Calculations on the gas-phase abstraction Ta((CH3)3CN)(N(CH3)2)3 + CH3 → Ta((CH3)3CN)(CH3NCH2)(N(CH3)2)2 + CH4 with ωB97X-D3(BJ) yield a Hirshfeld charge q(Ta) in the first product of 0.68 e, a newly formed C–H bond distance in product 2 of 1.10 Å, a Mayer bond order of the new C-H bond in the second product of 1.00 and a Hirshfeld charge of the carbon atom in the second product of -0.17 e.